Q: What does DFT-r2SCAN give for rhodium dioxide on a zinc sulfide (001) substrate?
A: The interface energy is -0.05 J/m².

Q: What does DFT-r2SCAN give for NbSn2 on an InGaP2 (110) substrate?
A: The interface energy is 0.87 J/m².

Q: What does DFT-r2SCAN give for ErPt2 on a cadmium selenide (0001) substrate?
A: The interface energy is 0.18 J/m².

Q: What does DFT-r2SCAN give for iridium on an InGaAs2 (110) substrate?
A: The interface energy is 0.94 J/m².

Task: estimate the DFT-r2SCAN result for CuZn on a silicon (110) substrate.
Answer: interface energy 1.10 J/m²

Q: What does DFT-r2SCAN give for ZrAl3 on c-BN(001)?
A: The interface energy is 3.14 J/m².

Q: What does DFT-r2SCAN give for ditantalum silicide on an indium phosphide (100) substrate?
A: The interface energy is 0.96 J/m².

Task: estimate the DFT-r2SCAN result for ZrZn2 on a F-terminated diamond (100) substrate.
Answer: interface energy -2.39 J/m²

Task: estimate the DFT-r2SCAN result for Er5Si3 on Si(111), with segregated In.
Answer: interface energy 0.49 J/m²

Q: What does DFT-r2SCAN give for Zr3Cu4Si2 on a 4H-SiC (0001) substrate?
A: The interface energy is 1.06 J/m².

Task: estimate the DFT-r2SCAN result for aluminum on an InGaP2 (001) substrate.
Answer: interface energy 0.26 J/m²

Task: estimate the DFT-r2SCAN result for Pd3P on a germanium (110) substrate.
Answer: interface energy 0.43 J/m²